DFT results

Within r²SCAN, with HSE06's ε∞, CrDy<sub>3</sub>O<sub>6</sub> (R-3) is found to have a highest Γ-point phonon frequency including LO–TO splitting of 657 cm-1.

Within r²SCAN+rVV10, Sc<sub>2</sub>Cu<sub>2</sub>Sr<sub>3</sub>O<sub>5</sub>S<sub>2</sub> (I4/mmm) is found to have an average surface energy γ<sub>avg</sub> of the Wulff particle of 1.05 J m-2, a Wulff area ratio A<sub>hkl</sub>/A<sub>total</sub> for the dominant form of 51 %, an equilibrium crystal shape (ECS) flatness of 1.19, a degree of elongation of the equilibrium particle shape of 1, a sphericity of the equilibrium crystal shape of 0.92 and an energy of formation of a 5 nm nanocrystal of -2.571 eV/atom.

SnZrY (P4/nmm) was studied in r²SCAN (remark: the magnetic order is undecided), where its maximum atomic magnetic moment μ<sub>max</sub> equals 0.12 μ_B, its net magnetization equals 0.02 T, its absolute spin polarisation at the Fermi level equals 20 % and its energy of the lowest non-ferromagnetic order relative to the ferromagnetic state equals 1 meV per magnetic atom.

Pb<sub>2</sub>K<sub>2</sub>Te<sub>3</sub>(111) (Pnma) was studied in r²SCAN+rVV10, where its surface energy equals 0.3 J m-2.

AlTa<sub>3</sub>C<sub>2</sub> MAX phase was studied in r²SCAN, where its formation energy of the most stable exchange antisite pair equals 3.31 eV.

Within r²SCAN+rVV10, IrScSb (F-43m) is found to have a formation energy of -1.0 eV/atom.

Hf<sub>4</sub>BN<sub>2</sub>(001) (C2/m) was studied in r²SCAN (remark: on (001), next to Hf), where its r2SCAN activation energy for dissociation of adsorbed NH<sub>3</sub> equals 0.45 eV, its NH<sub>3</sub> dissociation TS energy (r2SCAN) equals -0.692 eV and its r²SCAN co-adsorption energy of adjacent NH<sub>3</sub> fragments equals -3.82 eV.

ZnNa<sub>2</sub>O<sub>2</sub> (P2<sub>1</sub>/c) was studied in r²SCAN, where its ρ equals 3.69 g/cm3, its decomposition energy ΔE<sub>d</sub> (compound minus competing phases) equals -4 meV atom⁻¹ and its cohesive energy per atom equals 3.40 eV/atom.

Within r²SCAN, Zr<sub>8</sub>O<sub>2</sub>N(10-11) (P-3m1) is found to have a surface energy of 1.7 J m-2.

V<sub>5</sub>Se<sub>4</sub> (I4/m) was studied in GGA-PBEsol, where its shear modulus μ equals 72 GPa and its Young's modulus of elasticity equals 181 GPa.

Bi<sub>2</sub>O<sub>5</sub>S (Aem2) was studied in r²SCAN+rVV10, where its formation energy equals -1.4 eV/atom.

Within r²SCAN+rVV10, the (10-1) surface of TaNi2Se3 (P21/m) is found to have a surface energy of 0.2 J m-2.

Al<sub>2</sub>Ca<sub>3</sub>As<sub>4</sub> (C2/c) (carriers: holes) was studied in HSE, where its smallest HSE06 direct gap between the top two valence bands near the band edge equals 0.40 eV.

Within r²SCAN, Sn<sub>3</sub>PdBa (I4mm) is found to have a ρ of 7.28 g/cm3, a decomposition energy ΔE<sub>d</sub> (compound minus competing phases) of -55 meV atom⁻¹, a cohesive energy per atom of 3.83 eV/atom and a DOS at E<sub>F</sub> of 0.35 per eV per atom.

Zn<sub>16</sub>Cd<sub>15</sub>MgSe<sub>32</sub> (I-4m2) was studied in HSEsol, where its magnetization M equals 0.0 μ_B/atom.

Within GGA-PBEsol, dilute-limit Yb incorporation in AlTa<sub>4</sub>C<sub>3</sub> MAX phase is found to have a solution enthalpy ΔH<sub>sol</sub> of ytterbium of -1.02 eV, an enthalpy of solution of Yb at saturation of 0.13 eV and a volume change per Yb solute atom of 1.8 Å^3.